Simulation summary

Task: estimate the rev-vdW-DF2 result for atomic O on the N-terminated ε-TaN(10-11) surface (O coverage 4.8 atoms/nm² (4 per cell), most weakly bound adatom at its most stable site, the rest staying adsorbed).
Answer: height of O above the clean surface's top atoms 0.15 Å, distance from O to the nearest Ta 2.03 Å, distance from O to the nearest O 2.42 Å, distance from O to the nearest N 2.43 Å, distance from O to the nearest other O of the layer 2.42 Å and Bader charge of O -1.12 e